{"formula": "BaCuScS3", "sg": "Cmcm", "case": "elements: Ba and Sc", "xc": "r2SCAN meta-GGA", "energy cost of the most favourable interchange of one barium atom and one scandium atom [eV]": 3.72}